Simulation summary

Ag2Li4NaKI8 (Cm, no. 8) by PET-MAD-S 1.6 (machine-learned potential) => bulk modulus 14 GPa
L12 SnPt3 (Pm-3m, no. 221), W atom occupying a Sn lattice site, 1 of 8 replaced by mBEEF => density of states within about 0.4 eV of the Fermi level 0.456 states/eV per atom
(110)-oriented AgScSrSSe2 surface (Cmcm, no. 63), 11.5 Å thick layer by HISS => ionization potential 5.64 eV
(100)-oriented Cu4Au3Rh surface (C2/m, no. 12), 10.0 Å thick layer by r²SCAN => mean distance to the nearest neighbour 2.594 Å, distance between the film's outermost nuclei 8.123 Å, shortest distance between two atoms 2.552 Å
YCoGe2 (Cmcm), (100) surface, 10.2 Å film by r²SCAN => density of states within about 0.2 eV of the Fermi level 0.741 states/eV per atom
(100)-oriented ZnBa2AsSb surface (P21/m, no. 11), 14.9 Å thick layer by HSE => surface energy 0.28 J/m²
Si2N2O (Cmc21) by sX-LDA => theoretical widest gap near the Fermi level 6.025 eV, theoretical gap between filled and empty levels 6.025 eV
NbTaK2O6 (I4mm, no. 107) by HSE => theoretical band gap 3.20 eV [experiment: KTa0.5Nb0.5O3 (alloy): band gap 3.6 eV]
WB4 (P63/mmc), neutral H interstitial, 40-atom cell, W-rich by HSE (remark: doubtful: it includes the strain energy of another functional's geometry) => formation energy 0.71 eV
Al4FeLa (Pmma, no. 51), Cd atom occupying an Al lattice site (next to 6 Al, 2 Fe and 4 La), 1 of 16 replaced by PET-OMAD-S (machine-learned potential) => substitution energy 0.49 eV
IrSbAs, (001) surface slab, about 9 Å thick, orientation given in the ordered crystal's axes, with bismuth in place of the outermost arsenic by GGA-PBEsol => density of states within about 0.2 eV of the Fermi level 0.491 states/eV per atom
(10-10)-oriented MgBa2F6 surface (P-3m1, no. 164), 19.9 Å thick layer by optB88-vdW => electron affinity 0.99 eV
Ga2V2O7 (C2/m) by PBEsol+SOC => largest spin moment on one atom 0.965 μB, largest orbital moment on one atom, in size 0.019 μB
Al3In2P3Sb2 (R3m, no. 160) by GGA-PBEsol => volume 25.7 Å³ per atom
(10-10)-oriented AlBa2 surface (P-62m, no. 189), 7.6 Å thick layer by GGA-PBEsol => surface energy 0.46 J/m²
ScLa4 (I4/mmm, no. 139) by PET-OMat-S (machine-learned potential) => formation energy 0.04 eV per atom
Bi2Ag3Rb2Cs (R-3m, no. 166), Pt atom occupying an Ag lattice site, 1 of 12 replaced by optB86b-vdW => net spin moment of the cell 0.958 μB, largest spin moment on one atom 0.230 μB
(001)-oriented Zn4Pt2La surface (P42/mnm, no. 136), 10.5 Å thick layer by HSE (remark: doubtful) => density of states within about 0.2 eV of the Fermi level 0.425 states/eV per atom
Zn2Ag3CuSr4 (Cm, no. 8) by r²SCAN => bulk modulus 36 GPa
cubic cadmium sulfide (F-43m, no. 216), Ni atom occupying a Cd lattice site, 1 of 16 replaced by r²SCAN => substitution energy 1.65 eV
Sc4Si3GeO14 (P1, no. 1) by HLE16 => mean electron effective mass 4.49 electron masses
CdHg2STe2 (Imm2) by GGA-PBEsol => shear modulus (Hill average) 14.11 GPa, Young's modulus (Hill average) 38.45 GPa, Poisson's ratio (Hill average) 0.363, longitudinal speed of sound in a polycrystal 3.030 km/s, transverse speed of sound in a polycrystal 1.406 km/s, elastic Debye temperature 150.0 K
manganese telluride (I-4m2, no. 119), Bi atom occupying a Te lattice site, 1 of 16 replaced by vdW-DF-C09 => theoretical widest gap near the Fermi level 0.670 eV, theoretical gap between filled and empty levels 0.000 eV [experiment: undoped MnTe (NiAs type, P63/mmc): band gap 1.27 eV]
Sc4CSe2S (Cmmm, no. 65) by BLYP => volume 19.0 Å³ per atom
CaIn5O8 (F-43m), Pb substituting for In (4-fold site), 1 in 20 by GGA-PBEsol => density of states within about 0.4 eV of the Fermi level 0.075 states/eV per atom
Cd4MgSeTe4 (Cm, no. 8), S atom occupying a Te lattice site (site 3 of 4), 1 of 12 replaced by mBEEF => theoretical widest gap near the Fermi level 1.042 eV, theoretical gap between filled and empty levels 1.042 eV
AsNbO4 (P-1, no. 2), freestanding sheet, 1-layer by MS-B86bl => electron affinity 3.12 eV
(110)-oriented AuPt4 surface (I4/m, no. 87), 13.3 Å thick layer by r2SCAN+SOC => density of states within about 0.2 eV of the Fermi level 1.233 states/eV per atom
Ru6NbTa (P4/mmm, no. 123) by HSE => theoretical band gap 0.00 eV
(10-10)-oriented β-strontium cyanamide surface, 6.8 Å thick layer by HSE => theoretical band gap 2.83 eV
In4Au3 (C2/m, no. 12) by GGA-PBEsol => density of states within about 0.4 eV of the Fermi level 0.362 states/eV per atom
AlB2As3 (I-4m2), (100) surface, 8.9 Å film by r²SCAN => mean distance to the nearest neighbour 2.134 Å, distance between the film's outermost nuclei 7.819 Å, shortest distance between two atoms 2.005 Å